DFT results

## BaClSbSr in R3m
PET-MAD-S 1.6 (machine-learned potential) results
K0: 25 GPa

## Cs3HF2 in P-3m1
PET-MAD-S 1.6 (machine-learned potential) results
K0: 18 GPa